compound & space group & functional & result \\
\hline
Cu$_{7}$NiO$_{4}$ (10-11) & R-3m, rhombohedral & r2SCAN & E$_{surf}$ 0.8 J/m^2 \\
KCuPtS$_{3}$ & P6$_{3}$/mcm, hexagonal & HSE06 & calculated VBM–CBM gap 1.6 eV \\
DyPtIn & P-62m, hexagonal & r2SCAN & formation energy -1.1 eV per atom \\
Ba$_{3}$Ca$_{5}$Te$_{8}$ & R-3m, rhombohedral & r2SCAN+rVV10 & volume per atom 36 Å^3/atom \\
Sc3AlN4 & R-3m & HSE06 & volume per atom 11 Å^3/atom \\
MgPt$_{4}$Zn$_{11}$ & P4/mmm, tetragonal & r2SCAN & bulk modulus B 144 GPa \\
Ca$_{3}$Cd$_{2}$Ga$_{9}$ & Immm, orthorhombic & r2SCAN & G-modulus 21 GPa; elastic modulus 57 GPa \\
W2Tc2O13 & C2 & r2SCAN+U+rVV10 & calculated lowest direct bandgap 2.75 eV; calculated band gap including spin-orbit coupling 2.70 eV \\
Cs$_{2}$LiAlAs$_{2}$ & Pmmn, orthorhombic & r2SCAN+rVV10 & magnetization M 0.0 μB/atom \\
Ir2Si3Te3 & R-3 & r2SCAN+rVV10 & G-modulus 78 GPa; elastic modulus 192 GPa \\
Ba$_{3}$CaMgSi$_{2}$N$_{6}$ & P-1, triclinic & an estimate of Ce³⁺'s light (r2SCAN+U ΔSCF and a learned potential's force constants) & estimated ΔE$_{Stokes}$(Ce³⁺) 0.58 eV; predicted full width at half maximum of each of the two Ce³⁺ emission sub-bands at room temperature 317 meV \\
Na$_{3}$TlLa$_{4}$Se$_{8}$ & R-3m, rhombohedral & r2SCAN+rVV10 & magnetization M 0.0 μB/atom \\